PBEsol run on hydroxylated α-cristobalite SiO2(101) (single silanols, 4.9 OH/nm²), band of the antisymmetric Si-C stretch of CH3 bonded to Si (mixed with the motion of the slab's own bonds; rock of CH3 bonded to Si; 2 modes per cell) at the reacting site before the step O-SiMe3* + MoO2Cl2 → O-MoO2Cl* + SiMe3Cl (earlier: SiMe3(NMe2) binds at O-H and loses NMe2 as HNMe2), 1.6 nm² cell finished: average length of the bonds undergoing the stretching vibration = 1.864 Å
rev-vdW-DF2 run on (0001) face of beta-Si3N4 carrying 6.0 NH2 sites and 6.0 NH sites per nm², band of the antisymmetric N-H stretch of weakly hydrogen-bonded NH2 bonded to Hf and Si (one mode per cell) at the reacting site after the step N-H* + HfCl4 → N-HfCl3* + HCl, 1.5 nm² cell (remark: the product may have lower forms) finished: average length of the bonds undergoing the stretching vibration = 1.023 Å